DFT results

* cluster of 6 Rh atoms on the clean Ti termination of TiN(111), non-reacted adsorption configuration: GGA-PBEsol (remark: the same calculation in r2SCAN+rVV10 missed its lab check; a larger cell may hold a lower, longer shape; the slab's magnetism may be an artefact) energy of the heaped or upright form less the flat-lying form 3.66 eV
* a 5-atom Rh cluster on bare β-Mo2N(001), unreacted with the surface: RPBE (remark: the same calculation in r2SCAN+rVV10 missed its lab check) energy of the heaped or upright form less the flat-lying form 0.83 eV
* 4-atom Pt cluster on the Cu(111) surface, non-reacted adsorption configuration: GGA-PBEsol (remark: the same calculation in r2SCAN+rVV10 missed its lab check; a larger cell may hold a lower, longer shape; the heaped form may be barely stable, or a saddle) energy of the heaped or upright form less the flat-lying form 1.15 eV
* cluster of 2 copper atoms on the (101) face of α-cristobalite SiO2 bearing 4.9 silicon-hydrogen bonds per square nanometer, non-reacted adsorption configuration: HSE06+D3(BJ)//r2SCAN+rVV10 (remark: the same calculation in r2SCAN+rVV10 missed its lab check) energy of the heaped or upright form less the flat-lying form -0.09 eV
* Ru_6 cluster on the clean RuO2(110) surface, non-reacted adsorption configuration: r2SCAN+rVV10 (remark: this method missed its lab check; the slab's magnetism may be an artefact) energy of the heaped or upright form less the flat-lying form -0.69 eV
* Pt_5 cluster on 1L-WS2, non-reacted adsorption configuration: r2SCAN+rVV10 (remark: this method missed its lab check) energy of the heaped or upright form less the flat-lying form -1.39 eV
* Mo5 cluster adsorbed on clean alpha-Al2O3(0001), non-reacted adsorption configuration: rev-vdW-DF2 (remark: the same calculation in r2SCAN+rVV10 missed its lab check; the program warned about an electronic state; the flat form isn't level) energy of the heaped or upright form less the flat-lying form -0.43 eV
* 5-atom Ag cluster on the W(110) surface, non-reacted adsorption configuration: GGA-PBEsol (remark: the same calculation in r2SCAN+rVV10 missed its lab check) energy of the heaped or upright form less the flat-lying form 0.88 eV
* Cu_5 on Si(111) terminated with 1 ML CH3, counted as one CH3 per top Si atom, non-reacted adsorption configuration: r2SCAN+rVV10 (remark: this method missed its lab check; may include a change of the surface itself; the program warned about an electronic state; the flat form may be barely stable, or a saddle) energy of the heaped or upright form less the flat-lying form -0.27 eV
* a 5-atom Co cluster on bare TaC(100), unreacted with the surface: RPBE (remark: the same calculation in r2SCAN+rVV10 missed its lab check; a larger cell may hold a lower, longer shape) energy of the heaped or upright form less the flat-lying form -0.44 eV
* Ti_4 cluster on the clean MgO(100) surface, non-reacted adsorption configuration: r2SCAN+rVV10 (remark: this method missed its lab check) energy of the heaped or upright form less the flat-lying form 0.75 eV
* Cu_2 cluster on the clean RuAl(110) surface, non-reacted adsorption configuration: RPBE (remark: the same calculation in r2SCAN+rVV10 missed its lab check) energy of the heaped or upright form less the flat-lying form 1.57 eV